First-principles data

[HSE06 on r²SCAN geometries] amorphous InGaZnO4 with a low mass density of 5.53 g cm⁻³, O atom (neighbours Ga at 1.81 Å (which has 3 O), Zn at 1.96 Å (4 O), In at 2.07 Å (5 O); 2.7 Å from the defect) at an O vacancy (charge +1; the missing O was bonded to 2 In, 1 Ga and 1 Zn; nearest metals Zn at 1.7 Å, Ga at 1.9 Å, In at 2.3 Å, In at 2.7 Å and Zn at 3.8 Å) (remark: a learned potential made the glass; this form is never the stable one in HSE06): net s spin on the atom (in its PAW sphere) = 0.004 electrons, net p spin on the atom (in its PAW sphere) = 0.065 electrons